Calculated properties

Q: What does r2SCAN give for the (11-20) surface plane of strontium cadmium tin hydride SrCdSnH2 (P3m1, No. 156) (d_slab = 11.9 Å)?
A: The electron affinity χ is 3.76 eV.

Task: estimate the HSE06@PBE result for the (100) surface of ZrGeO4 (C2/m) (11.2 Å film).
Answer: ionization potential 8.10 eV

Task: estimate the LDA result for a film with its surfaces parallel to the (001) planes of Ag (approximately 8 Å thick).
Answer: calculated bandgap 0.00 eV

Task: estimate the PBEsol+D3(BJ) result for the (110) surface plane of antifluorite Be2B (Fm-3m, No. 225) (d_slab = 9.7 Å).
Answer: N(E) within ~0.2 eV of EF 0.260 states/eV per atom